Calculated properties

Within DFT (r2SCAN), FeHfIn5 in No. 123 is found to have an elastic stiffness C11 of 128 GPa, an elastic stiffness C12 of 39.1 GPa, an elastic stiffness C13 of 64.9 GPa, an elastic stiffness C33 of 126 GPa, an elastic stiffness C44 of 32.6 GPa and an elastic stiffness C66 of 31.6 GPa. C10H12Cl2CuN4O2 in No. 2 was studied in r²SCAN+rVV10, where its elastic stiffness C11 equals 23.2 GPa, its elastic stiffness C12 equals 8.7 GPa, its elastic stiffness C13 equals 8.0 GPa, its elastic stiffness C22 equals 21.8 GPa, its elastic stiffness C23 equals 15.7 GPa and its elastic stiffness C33 equals 35.5 GPa.